DFT results

## monoclinic NaHgSe in C2/m, neutral Na antisite on the Hg site, 24-atom cell
TM results
net μ_spin per cell: 1 μB
largest local magnetic moment (spin contribution): 0.240 μB

## trigonal Ti12Al6CN5 in P-31m
LDA results
remark: doubtful: it includes the strain energy of another functional's geometry
heat of formation: -1.41 eV per atom

## Ga2Se3 in I41md, neutral Se-on-Ga antisite, 40-atom cell
PBEsol results
remark: doubtful
calculated largest gap near E_F: 0.541 eV
experimental value: undoped Ga2Se3 (β, Cc): band gap = 1.96 eV (300 K, indirect, electroabsorption)

## trigonal ordered Sr0.5Ca0.5ZnSi(11-20) surface in P-3m1, 10.5 Å film
BEEF-vdW results
IP: 3.75 eV

## tetragonal Nb3Au2(110) surface in I4/mmm, 9.5 Å film
HSE06 results
remark: doubtful: it includes the strain energy of another functional's geometry
γ_surf: 1.85 J m-2

## NbTi2Sn2S10 in C2/m, sheet, 2 layers
PBEsol+DMFT results
calculated bandgap: 0.00 eV

## antifluorite dilithium sulfide(110) surface, 16.1 Å film
LDA (VWN) results
remark: doubtful: it includes the strain energy of another functional's geometry
γ_surf: 0.63 J m-2

## BaAu2AgGa in I-4m2, (100) surface, 8.9 Å film
r²SCAN+SOC results
calculated bandgap: 0.00 eV